According to optB88-vdW, CaCoO (P42/mmc) has a mean density of states in a window of roughly ±0.4 eV centred on E_F of 0.514 states/eV per atom, a spin polarization ratio near the Fermi energy of -83.26 % and a highest spin moment of any atom of 1.029 Bohr magnetons.